Calculated properties

sX-LDA gives NiRhF₆ (R-3, No. 148) (-1.2% isotropic strain within the (0001) plane) a calculated band gap of 2.72 eV.
HSE06+D3(BJ) predicts that BiSbSTe₂ (Cm, No. 8) has a calculated band gap of 0.79 eV.